M11 predicts that SnSi7 in I-42m (on the lattice of GeSi7) has a theoretical lowest direct bandgap of 5.005 eV.
mBJ gives MgHgTe2 in P-4m2 a theoretical lowest direct bandgap of 1.328 eV.